interstitial H in amorphous InGaZnO4 (cooled at 270 K/ps), charge +1, as a hydroxyl whose O is bonded to Ga at 2.07 Å, In at 2.19 Å, In at 2.26 Å, with the next O 1.53 Å from H
functional: r²SCAN
remark: a learned potential made the glass; this method's wavenumbers just missed their lab check
harmonic O–H bond-stretching wavenumber: 2630 cm^-1
d(O–H): 1.021 Å
H Bader charge: 0.63 e